Computed values

[transition-state theory on ωB97M-V//r²SCAN+rVV10] non-crystalline HfO₂ with 6.7 surface OH groups per square nanometer, reaction O-H* + Hf(OtBu)4 → O-Hf(OtBu)3* + tBuOH (Hf(OtBu)4 = tetrakis(tert-butoxo)hafnium) at a full inhibitor layer of (dimethylamino)trimethylsilane (bound by SiMe3(NMe2) + H* → SiC3H9* + C2H7N; 2.5 per nm²), 1.19 nm² cell, gas at 10 Pa (remark: not checked against measurements; a surface atom is drawn up, over an unknown barrier; an unconfirmed saddle; one patch of a glass that a learned potential made; the top may be a constrained point on the way into the layer; with estimated vibrations): log10 of the back-reaction rate constant in s⁻¹ at 250 °C = 10.0, lg of the reactive collision probability at the surface at 250 °C = -13.7
[transition-state theory on optB88-vdW//r²SCAN+rVV10] methylated amorphous SiO2 (a model of SiOCH), with 2.8 Si-CH3 and 1.4 OH per nm², carrying the product of O-H* + Mo(PhEt)2 → O-Mo(PhEt)(PhEt·H)*, reaction Mo(PhEt)(PhEt·H)* + H2 → MoH(PhEt)(PhEt·H)* + H* (with that H on an atom that held the fragment), 1.45 nm² cell, gas at 10 Pa (remark: not checked against measurements; a by-product's leaving isn't counted; a lower path may exist; a product has no bond to the surface, and might desorb; one patch of a glass that a learned potential made; other bonds change too; the precursor's own reaction is doubtful; the product can fall back, so it assumes a further step that takes 1 s; the slab may have a lower form; with estimated vibrations): lg(r_net / s⁻¹) per site, competing pathways excluded, T = 150 °C = -11.3, lg(r_net / s⁻¹) per site, competing pathways excluded, T = 250 °C = -11.3, lg(r_net / s⁻¹) per site, competing pathways excluded, T = 350 °C = -11.4, lg(r_net / s⁻¹) per site, competing pathways excluded, T = 450 °C = -11.4
[transition-state theory on rev-vdW-DF2//r²SCAN+rVV10] Si(100)-(2×1), with one H on each dimer atom, carrying the product of Mo(C6H6)2 → Mo(C6H6)* + C6H6, H2 adsorbed, 1.18 nm² cell (remark: not checked against measurements; a bond of the adsorbed molecule is much longer than in the gas; the precursor's own reaction is doubtful): activation energy of non-dissociative desorption at 250 °C (Arrhenius) = 0.60 eV, log10 k_des (k_des in s⁻¹) for desorption of the intact molecule at 150 °C = 8.4, log10 k_des (k_des in s⁻¹) for desorption of the intact molecule at 250 °C = 9.8, log10 k_des (k_des in s⁻¹) for desorption of the intact molecule at 350 °C = 10.7, log10 k_des (k_des in s⁻¹) for desorption of the intact molecule at 450 °C = 11.3
[transition-state theory on optB88-vdW//r²SCAN+rVV10] bare tungsten(110), reaction [C4H9S]* + Si(OH)(OtBu)3 → OH* + [C4H9S]Si(OtBu)3 (Si(OH)(OtBu)3 = tris(tert-butoxy)(hydroxy)silane) at a full inhibitor layer of butanethiol (bound by BuSH → C4H9S* + ½ H2; 6.1 per nm²), less one molecule per cell,, 1.48 nm² cell, gas at 10 Pa (remark: not checked against measurements; a surface atom is drawn up, over an unknown barrier; an inhibitor lifts off the surface, over an unknown barrier; from a constrained structure, not a true saddle; the final products' energy is unknown; the reference layer relaxed to a lower form; with estimated vibrations): lg(r_net / s⁻¹) per site, competing pathways excluded, T = 150 °C = -97.5, lg(r_net / s⁻¹) per site, competing pathways excluded, T = 250 °C = -79.7, lg(r_net / s⁻¹) per site, competing pathways excluded, T = 350 °C = -67.6